wurtzite silicon carbide by PBE0 -> calculated minimum direct band gap 5.823 eV; vs observed: SiC (cubic, F-43m): smallest direct gap = 6.0 eV (300 K)